Relaxed structures from a DFT study of O on P's site at the perfect screw dislocation in InP (F-43m)

They can include metastable forms and reference structures, such as a clean host or a free molecule. Learned potentials proposed many of the starting structures, and made any amorphous part.

The defect in the dipole's cell (In288OP287, charge +1), relaxed in r2SCAN:
576
Lattice="22.1075 -20.4519 2.0873 21.4886 20.4519 -2.0897 0 0 16.707" pbc="T T T"
In 31.326 10.644 -1.021
P 14.394 9.716 -0.791
P 28.901 9.851 -0.795
In 14.394 7.159 -0.7
P 26.494 6.431 -0.602
P 21.649 9.807 -0.567
In 16.803 10.589 -0.633
In 24.06 10.681 -0.611
P 16.802 13.147 -0.601
In 26.46 14.116 -0.639
P 19.253 6.374 -0.539
In 21.66 7.249 -0.519
P 24.05 13.241 -0.54
In 19.206 14.026 -0.509
In 19.284 3.822 -0.38
P 19.186 16.582 -0.348
In 21.583 17.471 -0.328
In 42.375 0.432 0.02
P 21.495 20.022 -0.031
In 6.023 0.499 0.103
In 31.255 0.543 0.185
P 26.728 -3.837 0.411
In 14.698 -3.075 0.41
P 5.918 3.039 0.415
In 37.416 3.748 0.445
In 29.147 -2.943 0.512
P 35.016 2.828 0.629
P 12.348 -4.047 0.737
In 8.329 3.846 0.679
In 12.284 -6.564 0.819
P 8.328 6.414 0.785
P 31.622 -7.222 0.864
In 32.554 7.228 0.921
P 10.738 9.773 1.022
P 32.559 9.791 1.031
In 10.747 7.208 1.134
P 9.839 -7.249 1.183
In 34.024 -6.376 1.24
P 33.987 -3.782 1.339
In 30.126 3.963 1.325
P 30.117 6.496 1.252
In 13.167 10.582 1.255
In 27.695 10.706 1.326
P 13.233 2.887 1.381
P 15.618 6.332 1.424
P 27.695 13.271 1.413
P 11.151 -0.614 1.518
In 18.027 7.201 1.533
In 25.284 7.285 1.491
P 18.018 9.759 1.471
P 25.282 9.844 1.465
In 20.427 10.634 1.523
In 15.578 13.996 1.472
P 4.94 -3.774 1.639
In 36.428 -3.035 1.638
In 7.341 -2.874 1.561
P 27.743 3.016 1.632
In 15.632 3.773 1.585
P 22.877 6.407 1.576
P 20.416 13.192 1.577
In 22.822 14.069 1.567
P 20.498 2.964 1.74
In 22.898 3.851 1.732
P 22.788 16.625 1.742
P 36.253 -0.489 1.975
In 13.46 0.379 2.003
In 27.707 0.455 1.98
P 18.206 -0.477 2.111
P 25.335 -0.421 2.064
In 20.595 0.421 2.062
In 38.69 0.384 2.087
In 2.376 0.489 2.066
P 7.236 -0.352 2.17
P 20.807 -17.463 2.402
In 23.189 -16.541 2.377
P 23.103 -3.837 2.389
In 18.285 -3.024 2.384
In 25.506 -2.953 2.449
P 23.16 -13.95 2.531
In 20.837 -9.889 2.45
P 20.762 -7.328 2.502
P 15.886 -3.896 2.524
P 38.647 2.923 2.502
In 4.716 3.882 2.516
In 18.322 -13.266 2.609
In 25.598 -13.175 2.647
P 18.403 -10.709 2.613
P 25.504 -10.621 2.638
In 23.14 -6.38 2.572
P 15.919 -14.137 2.708
P 27.984 -7.184 2.722
In 15.89 -6.447 2.662
P 30.452 -3.764 2.71
In 11.037 -3.019 2.696
In 27.949 -9.737 2.79
P 9.553 3.125 2.84
In 33.789 3.769 2.829
In 13.491 -9.856 2.89
P 13.491 -7.303 2.922
In 30.416 -6.335 2.908
P 33.788 6.34 2.95
In 9.485 0.588 3.088
In 31.282 0.587 3.137
In 31.336 10.67 3.158
P 35.28 -7.314 3.305
In 8.627 -6.329 3.317
P 11.982 6.344 3.275
P 31.354 3.122 3.386
In 11.99 3.772 3.395
In 28.906 7.296 3.385
P 14.377 9.757 3.39
P 28.913 9.856 3.392
P 8.663 -3.755 3.514
In 32.831 -3.025 3.527
In 14.395 7.192 3.48
In 16.794 10.602 3.544
In 26.457 14.109 3.531
P 19.244 6.356 3.639
P 26.499 6.44 3.574
P 21.647 9.797 3.61
In 24.057 10.672 3.567
P 16.786 13.162 3.575
P 24.049 13.231 3.634
P 37.677 -3.899 3.698
P 16.857 2.911 3.722
In 26.52 3.883 3.704
In 21.652 7.238 3.656
In 19.195 14.032 3.67
In 40.076 -3.019 3.837
In 3.697 -2.932 3.771
P 24.12 3.003 3.832
In 19.264 3.798 3.801
P 19.164 16.589 3.835
In 21.565 17.473 3.857
P 39.996 -0.469 4.109
P 3.526 -0.391 4.147
P 29.036 -0.356 4.056
In 16.899 0.373 4.136
In 24.187 0.457 4.143
P 14.459 -0.491 4.249
P 21.811 -0.449 4.16
In 35.256 0.378 4.221
In 42.386 0.419 4.16
In 5.905 0.461 4.243
P 21.459 20.021 4.161
P 24.408 -17.403 4.452
In 19.565 -16.651 4.518
P 19.514 -3.919 4.462
In 21.898 -2.992 4.461
P 21.966 -10.658 4.63
In 19.54 -6.481 4.617
P 26.742 -3.781 4.586
In 14.635 -3.036 4.587
P 5.938 3.025 4.591
In 37.424 3.773 4.644
P 19.55 -14.092 4.678
P 26.799 -14.014 4.739
In 21.954 -13.213 4.669
In 17.172 -9.862 4.745
P 17.128 -7.313 4.724
P 24.36 -7.219 4.675
In 29.141 -2.875 4.666
P 32.947 -0.618 4.702
In 14.714 -13.282 4.836
In 24.369 -9.775 4.756
In 26.769 -6.336 4.783
P 35.028 2.887 4.845
In 29.209 -13.165 4.924
P 14.756 -10.728 4.911
P 29.172 -10.61 4.901
P 12.195 -3.778 4.887
In 8.323 3.967 4.898
P 31.625 -7.251 5.04
In 12.232 -6.37 4.989
P 8.311 6.501 4.973
In 31.607 -9.809 5.148
In 32.549 7.213 5.087
P 10.736 9.792 5.197
P 32.568 9.779 5.194
In 10.752 7.229 5.309
P 9.836 -7.214 5.365
In 34.077 -6.57 5.406
P 30.132 6.42 5.438
P 34.14 -4.052 5.487
In 30.127 3.853 5.545
In 13.162 10.591 5.469
In 27.687 10.707 5.501
P 13.213 2.824 5.593
P 15.608 6.308 5.596
P 18.013 9.753 5.642
P 25.278 9.835 5.644
P 27.678 13.264 5.593
In 7.363 -2.919 5.713
In 18.018 7.192 5.708
In 25.28 7.276 5.67
In 20.424 10.631 5.697
P 20.42 13.191 5.748
In 15.577 13.988 5.668
In 22.828 14.071 5.74
P 4.946 -3.786 5.808
In 36.493 -3.081 5.812
P 27.719 3.041 5.81
In 15.617 3.741 5.772
P 22.873 6.406 5.751
P 20.5 2.96 5.911
In 22.9 3.852 5.902
P 22.803 16.629 5.91
In 9.459 0.553 6.04
In 27.824 0.503 6.121
P 18.204 -0.505 6.2
P 36.564 -0.539 6.177
P 25.423 -0.393 6.243
In 20.58 0.413 6.198
P 7.117 -0.411 6.296
In 38.896 0.396 6.267
In 2.365 0.461 6.291
In 13.355 0.34 6.436
In 18.281 -3.053 6.529
P 20.801 -17.487 6.573
In 23.198 -16.601 6.577
P 23.121 -3.825 6.578
In 25.522 -2.928 6.636
P 23.18 -14.044 6.739
P 20.746 -7.267 6.734
In 23.149 -6.376 6.75
P 15.88 -3.921 6.652
P 38.683 2.924 6.675
In 4.711 3.877 6.671
In 18.332 -13.257 6.787
In 25.588 -13.174 6.823
P 18.345 -10.698 6.845
P 25.579 -10.618 6.849
In 20.744 -9.818 6.762
In 15.899 -6.473 6.819
P 15.927 -14.12 6.902
P 27.987 -7.202 6.894
P 30.41 -3.795 6.852
In 13.505 -9.869 7.011
In 27.994 -9.759 6.987
P 13.487 -7.312 7.012
P 32.944 -0.614 6.964
P 9.538 2.99 6.967
In 33.739 3.779 7.033
In 30.404 -6.352 7.074
In 11.043 -3.128 7.129
P 33.77 6.347 7.133
In 31.341 10.643 7.332
In 32.84 -3.129 7.45
P 11.964 6.339 7.446
In 8.609 -6.351 7.509
In 11.938 3.772 7.545
In 28.899 7.301 7.531
P 35.27 -7.305 7.562
P 11.149 -0.612 7.613
P 31.342 2.991 7.61
P 14.386 9.717 7.565
P 28.911 9.853 7.557
P 8.614 -3.791 7.727
In 14.39 7.16 7.654
In 16.797 10.588 7.722
In 24.059 10.679 7.743
In 26.46 14.114 7.714
P 19.253 6.371 7.814
P 26.497 6.433 7.751
In 21.659 7.247 7.835
P 21.649 9.805 7.787
P 16.8 13.146 7.754
P 24.05 13.239 7.814
In 19.205 14.023 7.846
P 37.667 -3.91 7.921
In 3.714 -2.927 7.946
P 16.892 2.915 7.901
In 26.513 3.877 7.908
In 40.063 -3.026 8.034
P 24.11 3.005 8.01
In 19.284 3.818 7.974
P 19.185 16.579 8.009
In 21.583 17.466 8.028
In 35.149 0.341 8.14
P 3.613 -0.383 8.34
P 21.775 -0.436 8.327
P 28.921 -0.412 8.282
In 17.109 0.383 8.304
In 24.169 0.458 8.287
P 21.495 20.016 8.328
P 14.773 -0.544 8.398
P 39.99 -0.481 8.37
In 42.371 0.417 8.376
In 6.018 0.5 8.459
In 31.261 0.555 8.539
In 21.883 -2.98 8.631
P 24.412 -17.44 8.654
In 19.588 -16.638 8.692
P 19.487 -3.879 8.652
In 21.961 -13.205 8.833
In 19.514 -6.432 8.818
P 26.754 -3.797 8.766
In 14.707 -3.084 8.763
P 5.912 3.04 8.77
In 37.407 3.744 8.799
P 19.562 -14.085 8.853
P 26.802 -14.015 8.916
P 21.955 -10.649 8.88
In 17.117 -9.854 8.948
In 24.362 -9.776 8.924
P 17.108 -7.298 8.915
P 24.365 -7.222 8.853
In 29.167 -2.917 8.867
In 14.696 -13.264 9.016
In 26.774 -6.349 8.954
P 35.009 2.825 8.985
In 8.323 3.85 9.033
In 29.206 -13.144 9.136
P 14.704 -10.7 9.105
P 29.206 -10.59 9.112
P 12.354 -4.051 9.088
P 8.322 6.418 9.14
P 31.627 -7.217 9.217
In 12.295 -6.569 9.171
In 31.636 -9.785 9.339
In 32.558 7.23 9.274
P 10.727 9.777 9.386
P 32.576 9.793 9.388
P 9.847 -7.249 9.536
In 10.743 7.21 9.489
In 34.026 -6.371 9.593
P 30.12 6.501 9.606
In 13.159 10.584 9.612
P 33.99 -3.777 9.692
P 13.233 2.885 9.732
In 30.127 3.968 9.68
In 27.699 10.704 9.677
P 15.617 6.33 9.776
In 25.285 7.284 9.845
P 18.016 9.758 9.824
P 25.284 9.843 9.818
P 27.698 13.269 9.765
In 15.577 14 9.827
In 7.342 -2.875 9.915
P 11.154 -0.618 9.875
In 15.633 3.769 9.935
P 22.877 6.407 9.929
In 18.026 7.199 9.886
In 20.425 10.632 9.877
P 20.415 13.191 9.932
In 22.822 14.066 9.922
P 4.941 -3.777 9.994
In 36.43 -3.033 9.991
P 27.745 3.022 9.987
P 20.498 2.962 10.094
In 22.898 3.85 10.086
P 22.789 16.622 10.098
P 36.252 -0.487 10.328
In 27.708 0.46 10.334
P 25.336 -0.414 10.419
In 13.464 0.376 10.355
In 20.595 0.418 10.415
In 38.689 0.383 10.439
In 2.377 0.478 10.441
P 18.209 -0.488 10.467
P 7.237 -0.353 10.522
P 23.104 -3.835 10.744
In 18.295 -3.04 10.746
P 20.805 -17.485 10.756
In 23.203 -16.598 10.763
In 25.505 -2.947 10.801
P 23.179 -14.04 10.914
P 20.739 -7.277 10.917
In 23.14 -6.385 10.919
P 15.892 -3.903 10.881
P 38.646 2.923 10.854
In 4.714 3.876 10.876
In 18.325 -13.27 10.956
In 25.587 -13.174 10.996
P 18.337 -10.709 11.026
P 25.583 -10.614 11.022
In 20.736 -9.827 10.998
In 15.905 -6.456 11.021
In 11.04 -3.024 11.048
P 15.917 -14.142 11.064
P 28.002 -7.178 11.077
P 30.462 -3.755 11.065
In 13.516 -9.859 11.25
In 27.992 -9.735 11.172
P 9.554 3.124 11.19
In 33.788 3.771 11.184
P 13.502 -7.306 11.277
In 30.425 -6.327 11.264
P 33.789 6.342 11.307
In 9.486 0.588 11.438
In 31.285 0.588 11.489
In 31.338 10.669 11.509
P 11.983 6.344 11.627
P 35.278 -7.31 11.66
In 8.63 -6.332 11.668
P 31.354 3.124 11.741
In 11.992 3.771 11.746
In 28.906 7.296 11.739
P 14.375 9.757 11.744
P 28.914 9.856 11.745
In 14.395 7.193 11.832
P 8.665 -3.757 11.866
In 32.837 -3.017 11.883
P 26.498 6.44 11.928
In 16.793 10.604 11.897
In 24.057 10.67 11.919
P 16.786 13.165 11.929
In 26.458 14.103 11.884
P 19.244 6.355 11.991
In 21.651 7.238 12.009
P 21.647 9.796 11.962
P 24.05 13.229 11.988
In 19.195 14.035 12.024
P 37.679 -3.893 12.053
In 3.7 -2.942 12.128
P 16.857 2.911 12.073
In 26.52 3.884 12.059
In 40.078 -3.013 12.191
P 24.12 3.004 12.187
In 19.264 3.798 12.153
P 19.165 16.594 12.189
In 21.566 17.477 12.21
P 29.037 -0.356 12.41
P 39.999 -0.459 12.464
P 3.533 -0.403 12.513
P 21.809 -0.447 12.516
In 16.9 0.374 12.486
In 42.39 0.429 12.515
In 24.186 0.458 12.498
P 21.461 20.029 12.515
P 14.461 -0.493 12.601
In 35.257 0.382 12.575
In 5.909 0.457 12.599
P 19.512 -3.914 12.85
In 21.896 -2.991 12.812
P 24.409 -17.418 12.851
In 19.564 -16.652 12.861
P 26.741 -3.783 12.938
In 14.635 -3.037 12.938
P 5.944 3.021 12.946
P 19.55 -14.093 13.03
In 21.956 -13.217 13.001
P 24.358 -7.219 13.028
In 19.541 -6.477 13.021
In 29.141 -2.877 13.017
In 37.428 3.776 12.996
P 26.797 -14.019 13.091
P 21.962 -10.662 13.129
In 17.174 -9.858 13.148
In 24.363 -9.775 13.089
P 17.128 -7.31 13.103
In 26.767 -6.339 13.126
P 32.949 -0.613 13.062
In 14.714 -13.281 13.187
P 12.196 -3.78 13.239
P 35.032 2.891 13.2
In 29.207 -13.169 13.283
P 14.759 -10.727 13.299
P 29.162 -10.613 13.299
In 12.233 -6.372 13.34
In 8.329 3.961 13.253
P 8.314 6.495 13.328
P 31.624 -7.252 13.399
In 32.545 7.212 13.441
In 31.6 -9.811 13.522
P 10.738 9.788 13.559
P 32.556 9.778 13.552
P 9.836 -7.215 13.718
In 10.755 7.225 13.664
In 34.077 -6.566 13.762
P 34.145 -4.047 13.842
P 30.129 6.417 13.793
In 13.164 10.591 13.826
P 13.215 2.824 13.944
In 30.125 3.85 13.9
P 15.61 6.31 13.947
In 27.684 10.706 13.852
P 27.677 13.262 13.947
In 25.279 7.276 14.023
P 18.015 9.755 13.992
P 25.276 9.835 13.996
In 20.426 10.632 14.049
In 15.577 13.992 14.022
In 7.365 -2.922 14.065
In 15.618 3.743 14.123
P 22.872 6.407 14.105
In 18.019 7.193 14.06
P 20.421 13.193 14.1
In 22.829 14.073 14.092
P 4.95 -3.792 14.163
In 36.498 -3.068 14.167
P 27.717 3.036 14.165
P 20.5 2.964 14.265
In 22.9 3.853 14.257
P 22.804 16.632 14.262
In 9.463 0.55 14.393
P 36.577 -0.521 14.531
In 27.821 0.497 14.475
P 18.199 -0.489 14.558
P 25.42 -0.4 14.598
In 20.579 0.417 14.552
In 38.909 0.424 14.621
In 2.364 0.47 14.642
P 7.122 -0.414 14.65
In 13.358 0.341 14.787
P 20.802 -17.469 14.926
P 23.115 -3.829 14.932
In 18.269 -3.031 14.89
In 23.185 -16.559 14.957
P 15.873 -3.912 15.01
In 25.518 -2.937 14.988
P 38.714 2.964 15.026
In 4.72 3.877 15.025
P 23.158 -13.966 15.124
In 18.326 -13.255 15.132
P 20.766 -7.33 15.148
In 23.141 -6.376 15.096
In 25.594 -13.184 15.172
P 25.491 -10.631 15.231
P 27.969 -7.213 15.247
In 15.886 -6.463 15.179
P 30.403 -3.804 15.206
P 15.927 -14.116 15.257
P 18.399 -10.7 15.258
In 20.836 -9.892 15.311
P 32.95 -0.619 15.324
P 9.544 2.986 15.321
In 13.487 -9.866 15.374
In 27.939 -9.765 15.371
P 13.478 -7.309 15.371
In 30.393 -6.362 15.43
In 33.737 3.776 15.387
In 11.042 -3.13 15.481
P 33.767 6.345 15.488
In 32.835 -3.135 15.804
P 11.969 6.336 15.799
P 35.27 -7.304 15.917
In 8.606 -6.351 15.861
In 11.943 3.77 15.899
In 28.896 7.298 15.885
P 11.153 -0.614 15.963
P 31.34 2.982 15.964
P 8.613 -3.793 16.081
P 37.669 -3.904 16.275
In 3.716 -2.926 16.295
P 16.889 2.926 16.255
In 26.512 3.874 16.262
In 40.064 -3.016 16.387
P 24.109 3.002 16.363
In 35.154 0.343 16.495
P 28.913 -0.432 16.636
In 24.168 0.455 16.64
P 39.994 -0.468 16.722
P 3.617 -0.381 16.684
P 21.774 -0.437 16.681
In 17.105 0.398 16.66
P 14.772 -0.536 16.753
P 24.415 -17.423 17.008
In 19.624 -16.584 17.044
P 19.48 -3.87 17.003
In 21.879 -2.98 16.984
P 19.599 -13.998 17.207
In 21.964 -13.001 17.189
O 21.95 -10.652 17.232
P 24.296 -7.289 17.205
In 19.502 -6.417 17.168
P 26.803 -14.017 17.27
In 24.172 -9.851 17.275
In 17.099 -9.85 17.305
P 17.1 -7.293 17.27
In 26.737 -6.4 17.307
In 14.692 -13.263 17.37
In 29.209 -13.153 17.491
P 14.693 -10.698 17.462
P 29.192 -10.598 17.465
In 31.628 -9.788 17.694
